DFT results

- gas-phase ligand exchange Pt(CH3)2(cod) + Al(N(CH3)2)3 → Pt(N(CH3)2)(CH3)(cod) + Al(N(CH3)2)2(CH3), cod: 1,5-cyclooctadiene: ωB97X-D3(BJ) entropy of reaction at 298 K and 1 bar 7.2 J/(mol K), ΔZPE of reaction 1.2 kJ/mol
- the gas-phase ligand exchange Ni(CH2CHCH2)Cp + GeH4 → NiHCp + GeH3CH2CHCH2: ωB97X-D3(BJ) entropy of reaction at 298 K and 1 bar 73.8 J/(mol K), ΔZPE of reaction -5.0 kJ/mol